With rev-vdW-DF2 with HSE06 band edges, we obtain for an iridium dopant on an aluminum site in ordered Ga0.5Al0.5Sb in P-4m2 (ordered structure, atoms exchanged with the bulk elements) (remark: a lower state may be missing; not checked against measurements) a formation energy with the Fermi level at midgap of 2.07 eV and a most stable charge state with the Fermi level at midgap of 0.00 e.
With rev-vdW-DF2 with HSE06 band edges, we obtain for a barium dopant on a silicon site in zircon-type ZrSiO4 (Δμ_i = 0 for all elements, relative to the elemental phases) (remark: not converged with the cell's size; not checked against measurements) a formation energy with the Fermi level at midgap of 8.17 eV and a most stable charge state with the Fermi level at midgap of -2 e.
With DFT-HSE06, we obtain for sodium at an interstitial site in ordered GeSe0.75S0.25 in P-1 (ordered structure, atoms exchanged with the bulk elements) (remark: a lower state may be missing; not checked against measurements) a formation energy with the Fermi level at midgap of 0.28 eV, a most stable charge state with the Fermi level at midgap of 1 e and a formation energy at the VBM for charge state +1 of -0.45 eV.
Calculations on Si on Cd's site in Mg3CdTe4 in P-43m (an ordered alloy, with the pure elements as reservoirs) with rev-vdW-DF2 with HSE06 band edges (remark: not checked against measurements) yield a formation energy with the Fermi level at midgap of 2.19 eV and a most stable charge state with the Fermi level at midgap of 0.00 e.
Calculations on manganese at an interstitial site in monoclinic As2Se3 in P21/c (Δμ_i = 0 for all elements, relative to the elemental phases) with DFT-HSE06 (remark: a lower state may be missing; a hybrid suits this metal reservoir poorly; not checked against measurements) yield a formation energy with the Fermi level at midgap of -0.92 eV, a most stable charge state with the Fermi level at midgap of 2 e, a formation energy at the VBM for charge state +2 of -2.96 eV, a formation energy at the VBM for charge state 0 of 0.07 eV, a formation energy at the VBM for charge state -1 of 1.76 eV and a formation energy at the VBM for charge state -2 of 3.48 eV.
Calculations on a silicon dopant on a sulfur site in ordered ZnSe0.25S0.75 in P-43m (alloy with ordered site occupancies, growth conditions best suited to forming the defect, μ_Si − μ_Si(elemental) = 0 eV, μ_S − μ_S(elemental) = -1.97 eV) with r2SCAN with HSE06 band edges (remark: not checked against measurements) yield a formation energy with the Fermi level at midgap of 2.59 eV.
Calculations on a cadmium dopant on a strontium site in ferroelectric SrBi2Ta2O9 (Δμ_i = 0 for all elements, relative to the elemental phases) with r2SCAN with HSE06 band edges (remark: not checked against measurements) yield a formation energy with the Fermi level at midgap of 4.97 eV and a most stable charge state with the Fermi level at midgap of 0.00 e.
Calculations on an antimony dopant on an arsenic site in luzonite Ga0.75Al0.25As (ordered structure, atoms exchanged with the bulk elements) with r2SCAN with HSE06 band edges (remark: not checked against measurements) yield a formation energy with the Fermi level at midgap of 0.75 eV and a most stable charge state with the Fermi level at midgap of 0.00 e.
Calculations on Ru on La's site in rhombohedral LaAlO3 in R-3c (with the pure elements as reservoirs) with rev-vdW-DF2 with HSE06 band edges (remark: not checked against measurements) yield a formation energy with the Fermi level at midgap of 10.14 eV and a most stable charge state with the Fermi level at midgap of -1 e.
Calculations on oxygen at an interstitial site in B1 PbS (Δμ_i = 0 for all elements, relative to the elemental phases) with rev-vdW-DF2 with HSE06 band edges (remark: a lower state may be missing; not checked against measurements) yield a formation energy with the Fermi level at midgap of -0.78 eV and a most stable charge state with the Fermi level at midgap of -2 e.
Calculations on a potassium dopant on an indium site in ordered In0.25Al0.75P in P-43m (ordered structure, atoms exchanged with the bulk elements) with r2SCAN with HSE06 band edges + a polaron self-interaction correction (remark: not checked against measurements) yield a formation energy with the Fermi level at midgap of 3.65 eV and a most stable charge state with the Fermi level at midgap of -1 e.
Calculations on a lanthanum dopant on a magnesium site in ordered Mg0.5Zn0.5Se in P-4m2 (ordered structure, atoms exchanged with the bulk elements) with r2SCAN+rVV10 with HSE06 band edges (remark: not checked against measurements) yield a formation energy with the Fermi level at midgap of -0.74 eV and a most stable charge state with the Fermi level at midgap of 1 e.
Calculations on Pb on In's site in In3AlAs4 in P-43m (an ordered alloy, with the pure elements as reservoirs) with rev-vdW-DF2 with HSE06 band edges (remark: not checked against measurements) yield a formation energy with the Fermi level at midgap of 0.93 eV and a most stable charge state with the Fermi level at midgap of 1 e.
With r2SCAN with HSE06 band edges, we obtain for a lead dopant on a gallium site in ordered Ga0.875Al0.125As in F-43m (atomically ordered alloy, substitution at the 4a Wyckoff site, 4 neighbouring As atoms, average site–As distance 2.46 Å, atoms exchanged with the pure elements) (remark: not checked against measurements) a formation energy with the Fermi level at midgap of 1.66 eV and a most stable charge state with the Fermi level at midgap of 1 e.
Calculations on a palladium dopant on a zirconium site in ordered Hf0.5Zr0.5O2 in P-1 (ordered structure, atoms exchanged with the bulk elements) with rev-vdW-DF2 with HSE06 band edges (remark: not checked against measurements) yield a formation energy with the Fermi level at midgap of 10.18 eV and a most stable charge state with the Fermi level at midgap of -2 e.
Calculations on a silicon dopant on an aluminum site in ordered In0.5Al0.5P in P-4m2 (Δμ_i = 0 for all elements, relative to the elemental phases) with r2SCAN with HSE06 band edges (remark: not checked against measurements) yield a formation energy with the Fermi level at midgap of 1.40 eV and a most stable charge state with the Fermi level at midgap of 1 e.
With r2SCAN with HSE06 band edges, we obtain for a potassium dopant on a lead site in tetragonal PbTiO3 (Δμ_i = 0 for all elements, relative to the elemental phases) (remark: not checked against measurements) a formation energy with the Fermi level at midgap of -1.40 eV and a most stable charge state with the Fermi level at midgap of -1 e.
Calculations on palladium at an interstitial site in Al7BN8 in Cm (ordered structure, atoms exchanged with the bulk elements) with rev-vdW-DF2 with HSE06 band edges (remark: a lower state may be missing; not checked against measurements) yield a formation energy with the Fermi level at midgap of 3.40 eV and a most stable charge state with the Fermi level at midgap of 0.00 e.
Calculations on a titanium dopant on a zinc site in ordered Mg0.125Zn0.875Se in F-43m (chemically ordered alloy, 4b position with a first shell of 4 Se at a mean radius of 2.47 Å, each μ fixed at its elemental-phase value) with DFT-HSE06 (remark: a hybrid suits this metal reservoir poorly; not checked against measurements) yield a formation energy with the Fermi level at midgap of -0.37 eV, a most stable charge state with the Fermi level at midgap of 1 e, a formation energy at the VBM for charge state +2 of -1.96 eV, a formation energy at the VBM for charge state +1 of -1.61 eV and a formation energy at the VBM for charge state 0 of -0.20 eV.
With DFT-HSE06, we obtain for a fluorine dopant on a sulfur site in stibnite (Sb2S3) (Wyckoff 4c, CN = 3 (Sb), d_avg = 2.75 Å, μ_i = μ_i(elemental phase)) (remark: not checked against measurements) a formation energy with the Fermi level at midgap of -2.44 eV, a most stable charge state with the Fermi level at midgap of 1 e, a formation energy at the VBM for charge state +1 of -3.36 eV and a formation energy at the VBM for charge state -1 of -0.47 eV.
Calculations on a silicon dopant on a lead site in orthorhombic perovskite PbZrO3 in Pbam (Wyckoff site 4g, coordinated by 4 O atoms, average bond length 2.50 Å, chemical potentials set to those of the pure elements) with rev-vdW-DF2 with HSE06 band edges (remark: a lower state may be missing; not checked against measurements) yield a formation energy with the Fermi level at midgap of -1.87 eV and a most stable charge state with the Fermi level at midgap of 2 e.
With rev-vdW-DF2 with HSE06 band edges, we obtain for cobalt at an interstitial site in GaSb (Δμ_i = 0 for all elements, relative to the elemental phases) (remark: an unsure finite-size correction; a lower state may be missing; not checked against measurements) a formation energy with the Fermi level at midgap of 2.26 eV and a most stable charge state with the Fermi level at midgap of 1 e.
Calculations on titanium at an interstitial site in antimonselite (Sb2Se3) (Δμ_i = 0 for all elements, relative to the elemental phases) with r2SCAN+rVV10 with HSE06 band edges (remark: a lower state may be missing; not checked against measurements) yield a formation energy with the Fermi level at midgap of -1.54 eV and a most stable charge state with the Fermi level at midgap of 4 e.
Calculations on an yttrium dopant on an aluminum site in ordered AlSb0.5As0.5 in P-4m2 (ordered structure, atoms exchanged with the bulk elements) with r2SCAN+rVV10 with HSE06 band edges (remark: not checked against measurements) yield a formation energy with the Fermi level at midgap of -0.44 eV and a most stable charge state with the Fermi level at midgap of 0.00 e.